{"compound": "Zr3WFe8", "space_group": "R3m", "method": "r2SCAN", "shortest Fe–Fe distance [Å]": 2.45, "minimum Zr–Fe interatomic distance [Å]": 2.83, "minimum W–Fe interatomic distance [Å]": 2.86}
{"compound": "FrBrCl3", "space_group": "P1", "method": "r2SCAN+rVV10", "shortest Cl–Cl distance [Å]": 2.08, "minimum Br–Cl interatomic distance [Å]": 2.36, "minimum Fr–Cl interatomic distance [Å]": 3.50}